Calculated properties

DFT-r2SCAN run on Ti3NiRh2Ga3 [P-62m] finished: absolute value of eQV_zz/h at the nickel nucleus = 6.91 MHz, highest Ni NQR frequency = 3.46 MHz, electric field gradient Vzz at Rh = 11.5 ×10²¹ V/m², Rh quadrupolar asymmetry parameter ηQ = 0.00, electric field gradient Vzz at Ga = 5.55 ×10²¹ V/m², Ga quadrupolar asymmetry parameter ηQ = 0.34
DFT-r2SCAN run on tetragonal TiZrHf2N [P4/mmm, #123] finished: absolute value of eQV_zz/h at the zirconium nucleus = 49.8 MHz, highest Zr NQR frequency = 14.9 MHz, electric field gradient Vzz at Ti = -0.76 ×10²¹ V/m², Ti quadrupolar asymmetry parameter ηQ = 0.00, absolute value of eQV_zz/h at the titanium nucleus = 4.51 MHz, highest Ti NQR frequency = 0.967 MHz
DFT-r2SCAN run on Ca2H2(CN2) [P-3m1] finished: absolute value of eQV_zz/h at the hydrogen nucleus = 0.0005 MHz, highest H NQR frequency = 0.0004 MHz
r²SCAN+U run on tetragonal NiCuLiF6 [P42nm, #102] finished: absolute value of eQV_zz/h at the copper nucleus = 2.57 MHz, highest Cu NQR frequency = 1.42 MHz, electric field gradient Vzz at Ni = 0.40 ×10²¹ V/m², Ni quadrupolar asymmetry parameter ηQ = 0.92, absolute value of eQV_zz/h at the nickel nucleus = 1.59 MHz, highest Ni NQR frequency = 0.898 MHz
r²SCAN+rVV10 run on orthorhombic ScMnBa2Se5 [Cmc21, #36] finished: absolute value of eQV_zz/h at the scandium nucleus = 7.58 MHz, highest Sc NQR frequency = 1.52 MHz
r²SCAN+rVV10 run on hexagonal ZnKP [P-6m2, #187] finished: absolute value of eQV_zz/h at the zinc nucleus = 42.6 MHz, highest Zn NQR frequency = 12.8 MHz, electric field gradient Vzz at P = -1.44 ×10²¹ V/m², P quadrupolar asymmetry parameter ηQ = 0.00
DFT-r2SCAN run on tetragonal ZnAu2Sc [P4/mmm, #123] finished: absolute value of eQV_zz/h at the zinc nucleus = 1.72 MHz, highest Zn NQR frequency = 0.516 MHz
r²SCAN+rVV10 run on triclinic C14H11IN2S [P-1, #2] finished: absolute value of eQV_zz/h at the iodine nucleus = 1845 MHz, highest I NQR frequency = 553 MHz
r²SCAN+U run on rhombohedral Cr3ZnNa4O8 [R-3m, #166] finished: absolute value of eQV_zz/h at the chromium nucleus = 6.55 MHz, highest Cr NQR frequency = 3.73 MHz
DFT-r2SCAN run on Hf4CuGa [P4/mcc] finished: absolute value of eQV_zz/h at the copper nucleus = 17.4 MHz, highest Cu NQR frequency = 8.72 MHz, electric field gradient Vzz at Ga = 7.39 ×10²¹ V/m², Ga quadrupolar asymmetry parameter ηQ = 0.00, absolute value of eQV_zz/h at the gallium nucleus = 30.5 MHz, highest Ga NQR frequency = 15.3 MHz
DFT-r2SCAN run on orthorhombic AlGa2AuCa [Imm2, #44] finished: absolute value of eQV_zz/h at the aluminum nucleus = 5.71 MHz, highest Al NQR frequency = 1.70 MHz
r²SCAN+U run on rhombohedral CoZnPb2O6 [R3, #146] finished: absolute value of eQV_zz/h at the cobalt nucleus = 102 MHz, highest Co NQR frequency = 21.8 MHz
DFT-r2SCAN run on Sr2CuAgP2 [P-6m2] finished: absolute value of eQV_zz/h at the copper nucleus = 53.0 MHz, highest Cu NQR frequency = 26.5 MHz, electric field gradient Vzz at Ag = 26.8 ×10²¹ V/m², Ag quadrupolar asymmetry parameter ηQ = 0.00
DFT-r2SCAN run on tetragonal BiAlPd2Zr2 [I-42d, #122] finished: absolute value of eQV_zz/h at the aluminum nucleus = 0.922 MHz, highest Al NQR frequency = 0.277 MHz, electric field gradient Vzz at Bi = 3.98 ×10²¹ V/m², Bi quadrupolar asymmetry parameter ηQ = 0.00, absolute value of eQV_zz/h at the bismuth nucleus = 40.6 MHz, highest Bi NQR frequency = 6.77 MHz
DFT-r2SCAN run on hexagonal InZnBa [P63/mmc, #194] finished: absolute value of eQV_zz/h at the indium nucleus = 267 MHz, highest In NQR frequency = 44.6 MHz
DFT-r2SCAN run on tetragonal CuZrSc2O [P4/mmm, #123] finished: absolute value of eQV_zz/h at the zirconium nucleus = 9.50 MHz, highest Zr NQR frequency = 2.85 MHz, electric field gradient Vzz at Cu = 2.17 ×10²¹ V/m², Cu quadrupolar asymmetry parameter ηQ = 0.00, absolute value of eQV_zz/h at the copper nucleus = 11.5 MHz, highest Cu NQR frequency = 5.76 MHz
DFT-r2SCAN run on monoclinic Mo2TaTi6 [C2/m, #12] finished: absolute value of eQV_zz/h at the molybdenum nucleus = 2.24 MHz, highest Mo NQR frequency = 0.610 MHz
DFT-r2SCAN run on cubic BaGeSi [P213, #198] finished: absolute value of eQV_zz/h at the germanium nucleus = 52.6 MHz, highest Ge NQR frequency = 8.77 MHz, electric field gradient Vzz at Si = -5.22 ×10²¹ V/m², Si quadrupolar asymmetry parameter ηQ = 0.00
r²SCAN+rVV10 run on triclinic C14H14B2N2O12Pt [P-1, #2] finished: absolute value of eQV_zz/h at the boron nucleus = 2.92 MHz, highest B NQR frequency = 1.48 MHz
DFT-r2SCAN run on monoclinic ZnPt8B2 [C2/m, #12] finished: absolute value of eQV_zz/h at the boron nucleus = 0.583 MHz, highest B NQR frequency = 0.315 MHz
r²SCAN+U run on rhombohedral BaMn2P2O8 [R-3, #148] finished: absolute value of eQV_zz/h at the manganese nucleus = 7.47 MHz, highest Mn NQR frequency = 2.24 MHz, electric field gradient Vzz at P = -2.91 ×10²¹ V/m², P quadrupolar asymmetry parameter ηQ = 0.00
DFT-r2SCAN run on tetragonal ScLaGe [I4/mmm, #139] finished: absolute value of eQV_zz/h at the scandium nucleus = 7.48 MHz, highest Sc NQR frequency = 1.58 MHz, electric field gradient Vzz at Ge = -0.50 ×10²¹ V/m², Ge quadrupolar asymmetry parameter ηQ = 0.00, absolute value of eQV_zz/h at the germanium nucleus = 2.36 MHz, highest Ge NQR frequency = 0.393 MHz
DFT-r2SCAN run on orthorhombic lithium tantalate [Pnma, #62] finished: absolute value of eQV_zz/h at the tantalum nucleus = 241 MHz, highest Ta NQR frequency = 50.0 MHz
r²SCAN+U run on monoclinic PuCs2I4Cl2 [C2/m, #12] finished: absolute value of eQV_zz/h at the iodine nucleus = 327 MHz, highest I NQR frequency = 96.1 MHz, electric field gradient Vzz at Cl = 4.87 ×10²¹ V/m², Cl quadrupolar asymmetry parameter ηQ = 0.30, absolute value of eQV_zz/h at the chlorine nucleus = 9.62 MHz, highest Cl NQR frequency = 4.88 MHz
DFT-r2SCAN run on trigonal WGaBiO6 [P-31c, #163] finished: absolute value of eQV_zz/h at the oxygen nucleus = 2.08 MHz, highest O NQR frequency = 0.581 MHz
DFT-r2SCAN run on tetragonal Ni9SbAs2 [P4/mmm, #123] finished: absolute value of eQV_zz/h at the arsenic nucleus = 7.57 MHz, highest As NQR frequency = 3.79 MHz
r²SCAN+rVV10 run on H5BNCl [Cmc21] finished: absolute value of eQV_zz/h at the boron nucleus = 2.22 MHz, highest B NQR frequency = 1.27 MHz, electric field gradient Vzz at Cl = 17.0 ×10²¹ V/m², Cl quadrupolar asymmetry parameter ηQ = 0.01, absolute value of eQV_zz/h at the chlorine nucleus = 33.6 MHz, highest Cl NQR frequency = 16.8 MHz
DFT-r2SCAN run on BaSrCa2Au [P4/mmm] finished: absolute value of eQV_zz/h at the strontium nucleus = 5.47 MHz, highest Sr NQR frequency = 0.912 MHz, electric field gradient Vzz at Ca = -3.76 ×10²¹ V/m², Ca quadrupolar asymmetry parameter ηQ = 0.00, absolute value of eQV_zz/h at the calcium nucleus = 3.71 MHz, highest Ca NQR frequency = 0.796 MHz
DFT-r2SCAN run on monoclinic Cu2Pt3Sc2 [C2/m, #12] finished: absolute value of eQV_zz/h at the copper nucleus = 16.0 MHz, highest Cu NQR frequency = 9.15 MHz
DFT-r2SCAN run on tetragonal SnGa2In2 [P4/mbm, #127] finished: absolute value of eQV_zz/h at the gallium nucleus = 13.8 MHz, highest Ga NQR frequency = 6.97 MHz, electric field gradient Vzz at Sn = 3.39 ×10²¹ V/m², Sn quadrupolar asymmetry parameter ηQ = 0.00
r²SCAN+rVV10 run on monoclinic ZrAc2Tl2Se6 [C2/m, #12] finished: absolute value of eQV_zz/h at the zirconium nucleus = 3.65 MHz, highest Zr NQR frequency = 1.07 MHz
DFT-r2SCAN run on orthorhombic ZnAu3Th2 [Imm2, #44] finished: absolute value of eQV_zz/h at the zinc nucleus = 29.8 MHz, highest Zn NQR frequency = 8.93 MHz